compound & space group & case & method & remark & result \\
\hline
Cs2GeSeTe & P2_1/m & - & optB88-vdW & doubtful: it includes the strain energy of another functional's geometry & enthalpy of formation -0.83 eV/atom \\
Sr3CaRh4Sn4 & I4mm & - & HISS & - & density of states within about 0.4 eV of the Fermi energy 0.457 states/eV per atom; mixing energy relative to SrRhSn and CaRhSn in the P4/nmm structure 1.587 meV atom⁻¹ \\
BaRaSe2 & P4/mmm & 1/1 SL & DFT-r2SCAN & - & enthalpy of formation -2.31 eV/atom \\
MnFeZn4 & P4/mmm & +1.6% uniaxial strain along [100], other dimensions held & DFT-PBEsol & - & density of states within about 0.2 eV of the Fermi energy 0.497 states/eV per atom; near-EF spin polarization -21.13 %; highest spin magnetic moment among all atomic sites 2.703 μ_B; elastic strain energy 2.258 meV atom⁻¹; σ (uniaxial, tension positive) 3.241 GPa \\
HfIr2Zn & P4/mmm & - & DFT-PBEsol & without LO-TO splitting & top zone-centre optical mode 208 cm⁻¹ \\
SrLaSbS & R3m & - & DFT-PBEsol & - & enthalpy of formation -1.61 eV/atom \\
NiCuSb2 & P-3m1 & (11-20) biaxial strain, ε = +1% & DFT-PBEsol & - & lowest ω_opt(Γ) (< 0 if imaginary) 112.1 cm⁻¹ \\
HfThBr8 & I-4m2 & - & DFT-PBEsol & - & Debye temperature ΘD from the average sound velocity 197.1 K \\